* CsNb16C8P4Se8 (P-6m2): r²SCAN average volume per atom 18.6 Å3/atom
* K2CdGeO4 (I-42m): HSE computed minimum direct energy gap 3.86 eV
* CaBe2N2 (P4/mbm): r²SCAN ρ_calc 2.66 g/cc, formation energy ΔEcp relative to the most competing phases 43 meV per atom, cohesive energy 5.08 eV atom⁻¹
* TiCdAl2As4 (I-4), (100) face: r²SCAN γ_surf 0.96 J m-2
* BaSi2O5 (Pnma): r2SCAN+rVV10 modulus of rigidity 37 GPa, Young modulus 93 GPa
* MgZnAs2 (P2_1/c), (102) face: r2SCAN+rVV10 (remark: about 0.7 eV less on a face of like energy) electron affinity χ from a semilocal functional 4.36 eV, semilocal IP 5.08 eV
* MgTi3O7 (P-1): r²SCAN ρ_calc 4.05 g/cc, formation energy ΔEcp relative to the most competing phases 27 meV per atom, cohesive energy 6.49 eV atom⁻¹
* La2Zr4Ti2N9 (C2/m): r²SCAN average volume per atom 13.4 Å3/atom
* Na2W2O7 (Pmma): r²SCAN ρ_calc 6.35 g/cc, formation energy ΔEcp relative to the most competing phases 313 meV per atom, cohesive energy 5.48 eV atom⁻¹, total density of states (TDOS) at EF 0.34 per eV per atom
* inverse spinel CuFe2O4 (Imma): r²SCAN modulus of rigidity 65 GPa, Young modulus 174 GPa [experiment: CuFe2O4 (phase not stated): Young's modulus 150 GPa (298 K, approximate)]
* RbV12S4 (Cmmm): r²SCAN average volume per atom 16.2 Å3/atom
* Li4CuGaSe4 (P2_1/m): r²SCAN bulk elastic modulus 35 GPa
* NaIr2ZnGe2 (P4/nmm): r2SCAN+rVV10 ρ_calc 9.80 g/cc, cohesive energy 4.67 eV atom⁻¹, total density of states (TDOS) at EF 0.27 per eV per atom
* IrGe (Pnma): GGA-PBEsol bulk elastic modulus 194 GPa
* AlB2 (P6/mmm): r2SCAN+rVV10 modulus of rigidity 127 GPa, Young modulus 312 GPa [experiment: Young's modulus 500 GPa (platelet)]
* Ba3Sr2Sn4O13 (Cmcm): r2SCAN+rVV10 computed band gap 2.11 eV